Calculated properties

formula; symmetry; theory; result
PZT 50/50 (Pb2ZrTiO6); P4/mmm; PBE; "density 7.945 g/cm³; mean distance to the nearest neighbour 2.174 Å; lattice constant a 5.749 Å; lattice constant c 4.108 Å; mean distance from Pb to its 12 nearest neighbours 2.885 Å"
Mg3Si2GeN3P3; P31m; PBEsol; "density 2.904 g/cm³; mean distance to the nearest neighbour 1.954 Å; lattice constant a 6.080 Å; lattice constant c 6.014 Å; mean distance from Ge to its nearest neighbour 1.815 Å; mean distance from Si to its nearest neighbour 1.684 Å"
Si3HfO8; Pmmm; PBEsol; "density 5.861 g/cm³; mean distance to the nearest neighbour 1.816 Å; lattice constant a 2.820 Å; lattice constant b 6.240 Å; lattice constant c 6.292 Å; mean distance from Si to its 6 nearest neighbours 1.842 Å"
Y2InGa9N12; P1; PBE; "density 5.742 g/cm³; mean distance to the nearest neighbour 1.986 Å; lattice constant a 6.326 Å; lattice constant b 6.727 Å; lattice constant c 8.570 Å; mean distance from In to its 4 nearest neighbours 2.146 Å"
SnGe2SiO8; C2; PBE; "density 3.546 g/cm³; mean distance to the nearest neighbour 1.728 Å; lattice constant a 7.253 Å; lattice constant b 7.215 Å; lattice constant c 7.517 Å; β of the conventional cell 90.06 °"
Ba2SrCaTi4O12; I4/mmm; PBEsol; "density 5.381 g/cm³; mean distance to the nearest neighbour 2.111 Å; lattice constant a 5.559 Å; lattice constant c 15.70 Å; mean distance from Sr to its 12 nearest neighbours 2.744 Å; mean distance from Ca to its 12 nearest neighbours 2.734 Å"
CoRuSi4; P4/mmm; LDA; "density 5.668 g/cm³; mean distance to the nearest neighbour 2.301 Å; mean distance from Co to its 8 nearest neighbours 2.274 Å; mean distance from Ru to its 8 nearest neighbours 2.440 Å"
YScTa2O8; P1; PBEsol; "density 7.473 g/cm³; mean distance to the nearest neighbour 1.966 Å; lattice constant a 5.095 Å; lattice constant b 5.150 Å; lattice constant c 5.329 Å; mean distance from Sc to its 7 nearest neighbours 2.186 Å"
RuCoIrNiSi8; Pmm2; PBEsol; "density 6.362 g/cm³; mean distance to the nearest neighbour 2.335 Å; lattice constant a 3.833 Å; lattice constant b 5.591 Å; lattice constant c 7.741 Å; mean distance from Co to its 8 nearest neighbours 2.311 Å"
Ge3Hf3N8; C2; LDA; "density 8.504 g/cm³; mean distance to the nearest neighbour 1.877 Å; lattice constant a 9.417 Å; lattice constant b 7.496 Å; lattice constant c 6.615 Å; β of the conventional cell 133.6 °"
Ge3Hf2SiN8; C2; LDA; "density 7.741 g/cm³; mean distance to the nearest neighbour 1.834 Å; lattice constant a 9.372 Å; lattice constant b 7.077 Å; lattice constant c 5.937 Å; β of the conventional cell 128.8 °"
Li4H8O4I3Cl; Pm; PBEsol; "density 3.095 g/cm³; mean distance to the nearest neighbour 1.505 Å; lattice constant a 5.848 Å; lattice constant b 8.002 Å; lattice constant c 5.921 Å; β of the conventional cell 92.26 °"
CdCuAl4O8; F-43m; PBEsol; "density 4.843 g/cm³; mean distance to the nearest neighbour 1.943 Å; lattice constant a 8.266 Å; mean distance from Cu to its 4 nearest neighbours 2.002 Å; mean distance from Cd to its 4 nearest neighbours 2.069 Å"
Mg2Zn2CdO5; Cm; PBEsol; "density 4.893 g/cm³; mean distance to the nearest neighbour 1.990 Å; lattice constant a 10.92 Å; lattice constant b 3.293 Å; lattice constant c 8.106 Å; β of the conventional cell 120.0 °"
ordered Sn0.375Si0.125Ge0.5; R3; r²SCAN; "density 5.692 g/cm³; mean distance to the nearest neighbour 2.533 Å; lattice constant a 10.29 Å; lattice constant c 6.441 Å; mean distance from Ge to its 4 nearest neighbours 2.600 Å; mean distance from Si to its 4 nearest neighbours 2.527 Å"
Ga2BAl3As6; P31m; PBEsol; "density 4.472 g/cm³; mean distance to the nearest neighbour 2.294 Å; lattice constant a 6.737 Å; lattice constant c 6.432 Å; mean distance from Ga to its 4 nearest neighbours 2.493 Å; mean distance from B to its 4 nearest neighbours 2.112 Å"